Li2CaMgBr6 [R3] / DD-RSH-CAM / calculated smallest direct gap 6.963 eV
Pt3Nb2S8 [P-3m1] / B1WC / calculated smallest direct gap 2.815 eV
cubic AlBeIrTi [F-43m] / B1WC / calculated smallest direct gap 1.874 eV / shear modulus (VRH average) 84.27 GPa / Hill-averaged Young's modulus 221.7 GPa / elastic stiffness constant C11 247.4 GPa / elastic stiffness constant C12 176.5 GPa / elastic stiffness constant C44 148.5 GPa
orthorhombic AsIrS [Pmn21] / HSE06 hybrid DFT / calculated smallest direct gap 2.328 eV / median optical transition energy E_med 5.089 eV
Sn3Si2GeN8 [Cm], at 10 GPa / GW (G₀W₀@r2SCAN) / calculated smallest direct gap 2.618 eV
C26H10N4 [P-1] / r2SCAN+rVV10 / calculated smallest direct gap 0.633 eV
trigonal ordered Si0.5Sn0.5 [P-3m1], uniaxial strain ∥ [11-20]: +1% / evGW@r2SCAN (remark: doubtful) / calculated smallest direct gap 0.740 eV
MgZnSe2 [P3m1] / DFT (PBEsol) / calculated smallest direct gap 1.571 eV
trigonal PtSe6SnZr [P3m1] / HSE03 / calculated smallest direct gap 1.294 eV
monoclinic Al3GaInP7Y2 [Cm] / GW (G₀W₀@r2SCAN) / calculated smallest direct gap 2.083 eV
orthorhombic B2GaP3 [Imm2] / HSE06 hybrid DFT / calculated smallest direct gap 1.490 eV
tetragonal Cs2I5Sc [P4/mmm], +1.5% axial strain along [001] at fixed cross-section / DSH / calculated smallest direct gap 4.760 eV
monoclinic F11O5Sb7 [C2] / GW (G₀W₀@HSE06) / calculated smallest direct gap 5.894 eV
monoclinic Br2C4F6Te [C2/c], at 6 GPa / CAM-B3LYP+SOC / calculated smallest direct gap 5.973 eV
monoclinic C6N6Se3 [P21], at 2 GPa / PBE0 / calculated smallest direct gap 2.061 eV
carbon dioxide phase III, biaxially strained by +1.5% in the (010) plane / HSE06+D3 / calculated smallest direct gap 8.753 eV / elastic strain energy -0.075 meV/atom / mean biaxial stress (tension positive) 0.209 GPa
rhombohedral Cu3KRb2Sb2 [R-3m] / DFT (PBEsol) / calculated smallest direct gap 1.226 eV
tetragonal Ba4Se10Zr3 [I4/mmm] / HSE06 hybrid DFT / calculated smallest direct gap 1.095 eV
orthorhombic AlAs2In4P3 [Imm2], lattice fixed to that of Ga4AlP3As2 / HSE06 hybrid DFT / calculated smallest direct gap 1.469 eV
Cs2GeClBr3 [Immm], -3% biaxial strain in the (001) plane / HSE06 hybrid DFT / calculated smallest direct gap 1.661 eV / directionally averaged hole effective mass (harmonic mean) 0.157 m_0 / elastic strain energy 10.33 meV/atom / mean biaxial stress (tension positive) -1.530 GPa
cubic lithium gallium nitride [Ia-3], biaxially strained by -1% in the (110) plane / HSE06 hybrid DFT / calculated smallest direct gap 3.759 eV / directionally averaged hole effective mass (harmonic mean) 0.686 m_0; vs measured: unstrained Li3GaN2 (cubic, Ia-3): band gap = 4.15 eV
Ba2PbZr3O9 [C2], +3.6% biaxial strain in the (100) plane / HSE06 hybrid DFT / calculated smallest direct gap 5.037 eV
Ca2CdO3 [P-3m1], on the lattice of Ca2MgO3 / HSE06 hybrid DFT / calculated smallest direct gap 4.770 eV / directionally averaged hole effective mass (harmonic mean) 0.758 m_0
post-perovskite gallium sesquioxide / DFT (PBEsol) / calculated smallest direct gap 1.488 eV; vs measured: Ga2O3 (β, C2/m): smallest direct gap = 4.9 eV (ARPES)